Calculated properties

HfZrO4 (HZO) [Pc], hydrogen–tungsten complex (H_i–W_Hf), polar orthorhombic phase, Hf and Zr in alternate (001) planes, charge -1, spin 1, about C1 symmetry, nucleus: Zr with 7 O at 2.04 to 2.26 Å, 3.41 Å from the atom with the most spin / hybrid DFT (HSE06) (remark: not checked against measurements) / ⁹¹Zr nuclear quadrupole coupling constant (NQCC): 22.7 MHz / quadrupole asymmetry parameter: 0.71
m-hafnium oxide, zirconium–niobium complex (Zr_Hf–Nb_Hf), charge -1, spin 1, about C1 symmetry, nucleus: Zr with 7 O at 1.99 to 2.28 Å, part of the defect, 3.92 Å from the atom with the most spin / hybrid DFT (HSE06) (remark: not checked against measurements) / ⁹¹Zr nuclear quadrupole coupling constant (NQCC): -30.6 MHz / quadrupole asymmetry parameter: 0.48
m-zirconia, niobium–germanium complex (Nb_Zr–Ge_Zr), charge 0, spin 1/2, about C1 symmetry, nucleus: Zr with 7 O at 2.05 to 2.28 Å, 3.65 Å from the atom with the most spin / PBEsol on HSE06 geometries (remark: not checked against measurements; this charge is never the stable one) / ⁹¹Zr nuclear quadrupole coupling constant (NQCC): -19.5 MHz
quartz (silica) [P3221], zirconium–aluminum complex (Zr_Si–Al_Si), charge 0, spin 1/2, about C1 symmetry, nucleus: Zr with 4 O at 1.90 to 2.03 Å, part of the defect, 2.03 Å from the atom with the most spin / PBEsol on HSE06 geometries (remark: HSE06, which gave the structure, may spread the hole too far) / ⁹¹Zr nuclear quadrupole coupling constant (NQCC): -16.4 MHz / net spin within the atom's Voronoi cell: -0.003 electrons
zircon (ZrSiO4), oxygen divacancy (V_O–V_O), charge -3, spin 1/2, about C1 symmetry, nucleus: Zr with 6 O at 2.20 to 2.68 Å and 1 Zr at 3.09 Å, with the most spin / r2SCAN on HSE06 geometries (remark: not checked against measurements) / ⁹¹Zr nuclear quadrupole coupling constant (NQCC): 22.7 MHz
alpha-Al2O3 [R-3c], Ca on Al's site next to Zr on Al's site, charge +1, spin 1/2, about C1 symmetry, nucleus: Zr with 6 O at 2.01 to 2.09 Å, part of the defect, 5.37 Å from the atom with the most spin / hybrid DFT (HSE06) / ⁹¹Zr nuclear quadrupole coupling constant (NQCC): -27.5 MHz / quadrupole asymmetry parameter: 0.06 / net spin within the atom's Voronoi cell: 0.000 electrons